DFT (r2SCAN) predicts that the (101̄0) facet of rhombohedral Rh₂Ta₃V₃ in R32, No. 155 (4.0 Å film) has a theoretical bandgap energy of 0.0 eV.

hybrid DFT (HSE06) predicts that the (101) facet of tetragonal Ba₄Ca₅Sr₄ in I4/m, No. 87 (5.5 Å film) has a theoretical bandgap energy of 0.0 eV.

hybrid DFT (HSE06) gives orthorhombic cesium tetrabromogallate in Pnma, No. 62 a theoretical bandgap energy of 4.8 eV.

hybrid DFT (HSE06) predicts that monoclinic Nb₃Ti₇ in C2/m, No. 12 has a theoretical bandgap energy of 0.0 eV. In experiments on Nb3Ti7 (phase not stated), the band gap is 0 eV (a metal, no gap).